r2SCAN run on WTiC2 (P63/mmc, #194) finished: magnetic moment = 0.00 Bohr magnetons per atom
r2SCAN run on Cu2Gd4O (I4/mmm, #139) (remark: the magnetic order is undecided) finished: magnetic moment = 0.00 Bohr magnetons per atom
r2SCAN run on In2TeO6 (P321) finished: magnetic moment = 0.00 Bohr magnetons per atom
r2SCAN run on RbC9 (Cmme) finished: magnetic moment = 0.00 Bohr magnetons per atom
r2SCAN run on Sn2Ti14O3 (C2/m, #12) finished: magnetic moment = 0.00 Bohr magnetons per atom
r2SCAN run on Cr3VTa2 (P63/mmc, #194) finished: magnetic moment = 0.00 Bohr magnetons per atom
r2SCAN run on NaTa2C2F (P4/nmm) finished: magnetic moment = 0.00 Bohr magnetons per atom
r2SCAN run on Ni4Co2Fe3Mn3 (P4/mmm, #123) finished: magnetic moment = 2.31 Bohr magnetons per atom
r2SCAN run on Ti2Zr2YCa2LiO12 (P42, #77) finished: magnetic moment = 0.00 Bohr magnetons per atom
r2SCAN run on Ni9TiGe2 (P-3m1, #164) finished: magnetic moment = 0.00 Bohr magnetons per atom
r2SCAN run on BeGeAs2 (I-42d) finished: magnetic moment = 0.00 Bohr magnetons per atom
r2SCAN run on Ta2TiGeC2 (P63/mmc, #194) finished: magnetic moment = 0.00 Bohr magnetons per atom
r2SCAN run on V2SiO4 (Cmmm, #65) finished: magnetic moment = 0.00 Bohr magnetons per atom
r2SCAN+U run on LaCuO3 (Pbcm) finished: magnetic moment = 0.00 Bohr magnetons per atom
r2SCAN run on Be2PtIr (Fm-3m, #225) finished: magnetic moment = 0.00 Bohr magnetons per atom
r2SCAN run on Al3CuNi (P3m1, #156) finished: magnetic moment = 0.00 Bohr magnetons per atom
PBEsol run on β-V2Zn2O7 finished: magnetic moment = 0.00 Bohr magnetons per atom
r2SCAN run on RuHf6Sb2 (P-62m, #189) finished: magnetic moment = 0.00 Bohr magnetons per atom
r2SCAN run on ZnTi3 (Pm-3m, #221) finished: magnetic moment = 0.00 Bohr magnetons per atom
r2SCAN run on ReBi2O6 (I4/mmm, #139) (remark: the magnetic order is undecided) finished: magnetic moment = 0.00 Bohr magnetons per atom
r2SCAN run on Cr4Mn3Zn2SbS8 (P31m, #157) finished: magnetic moment = 0.00 Bohr magnetons per atom
r2SCAN run on TcDyB2 (Pnma, #62) (remark: 4f moments left out) finished: magnetic moment = 0.00 Bohr magnetons per atom
r2SCAN run on Ni2DySi (Pnma, #62) (remark: 4f moments left out) finished: magnetic moment = 0.00 Bohr magnetons per atom
r2SCAN run on Zr2GaInTe2 (P-4m2, #115) finished: magnetic moment = 0.00 Bohr magnetons per atom